Calculated properties

r2SCAN meta-GGA run on rhombohedral Mg₁₇HgSi₉ (R3) finished: formation energy per atom = -0.17 eV/atom
r2SCAN meta-GGA run on orthorhombic NaRuO₃ (Pnma) finished: formation energy per atom = -1.38 eV/atom
r2SCAN meta-GGA run on tetragonal Ca₄AgO₅ (I4/m) finished: formation energy per atom = -2.58 eV/atom
r2SCAN+rVV10 run on monoclinic Cd₄In₈Sn₄AsP₁₅ (Cm) finished: formation energy per atom = -0.26 eV/atom
r2SCAN meta-GGA run on tetragonal Mg₃PdP₂ (P4̄m2) finished: formation energy per atom = -0.65 eV/atom
r2SCAN+rVV10 run on orthorhombic NaC₄ (Immm) finished: formation energy per atom = 0.03 eV/atom
r2SCAN meta-GGA run on trigonal HfTeS (P3̄m1) finished: formation energy per atom = -1.36 eV/atom
r2SCAN+rVV10 run on orthorhombic AuSbTe (P2₁2₁2₁) finished: formation energy per atom = -0.08 eV/atom
r2SCAN meta-GGA run on Cs2WO2Cl2F2 (Imm2) finished: formation energy per atom = -2.44 eV/atom
r2SCAN meta-GGA run on trigonal SrCaScN₂ (P3m1) finished: formation energy per atom = -1.20 eV/atom
r2SCAN meta-GGA run on rhombohedral Ru₄Ge₃Si (R3), NM calculation finished: formation energy per atom = -0.35 eV/atom
r2SCAN meta-GGA run on orthorhombic Ac₂CuSbTe₂Se₃ (Pnma) finished: formation energy per atom = -1.30 eV/atom
r2SCAN meta-GGA run on tetragonal Mn₅FeGa₂ (P4̄m2) finished: formation energy per atom = -0.14 eV/atom
r2SCAN meta-GGA run on hexagonal Ni₃Ge (P6₃/mmc) finished: formation energy per atom = -0.22 eV/atom; vs observed: Ni3Ge (Pm-3m): formation enthalpy -117 kJ/mol
r2SCAN meta-GGA run on trigonal MgZn₂N₂ (P3̄m1) finished: formation energy per atom = -0.32 eV/atom
r2SCAN+rVV10 run on Mg2Sn2As3P (C2) finished: formation energy per atom = -0.40 eV/atom
r2SCAN+rVV10 run on orthorhombic Y₆Bi₅Te₇ (Pmm2) finished: formation energy per atom = -1.24 eV/atom
r2SCAN meta-GGA run on hexagonal Ni₂InGa (P6̄m2) finished: formation energy per atom = -0.27 eV/atom
r2SCAN meta-GGA run on monoclinic KAsP₂O₇ (P2₁/c) finished: formation energy per atom = -2.11 eV/atom
r2SCAN+U run on cubic Hg₂Ni₃TeO₈ (P4₃32) finished: formation energy per atom = -1.03 eV/atom
optB86b-vdW run on trigonal lead perrhenate (P3̄m1) finished: formation energy per atom = -1.69 eV/atom
r2SCAN meta-GGA run on hexagonal Pd₂Be₃Si (P6₃/mmc) finished: formation energy per atom = -0.37 eV/atom
r2SCAN meta-GGA run on trigonal Ti₃W₄Si₄N₁₃ (P3̄m1) finished: formation energy per atom = -1.14 eV/atom
r2SCAN+U run on Ni4CoO8 (R-3m) finished: formation energy per atom = -0.90 eV/atom
r2SCAN meta-GGA run on orthorhombic ScAl₃O₆ (Pbcn) finished: formation energy per atom = -3.36 eV/atom
HSE06+D3 run on rhombohedral MgCdS₂ (R3m) finished: formation energy per atom = -1.11 eV/atom
HSE06+D3 run on GaSCl (Pnnm) finished: formation energy per atom = -1.05 eV/atom
r2SCAN meta-GGA run on cubic Zr₃TiPt₂N (Fd3̄m) finished: formation energy per atom = -1.33 eV/atom
vdW-DF3-opt2 run on tetragonal LuS₂ (P4/nmm) finished: formation energy per atom = -1.73 eV/atom
r2SCAN meta-GGA run on rhombohedral AlW₆O₁₅F₆ (R3̄) finished: formation energy per atom = -2.64 eV/atom
r2SCAN+rVV10 run on trigonal MgZn₄Te₅ (P3m1) finished: formation energy per atom = -0.62 eV/atom
r2SCAN meta-GGA run on MnIrP8 (P-1) finished: formation energy per atom = -0.41 eV/atom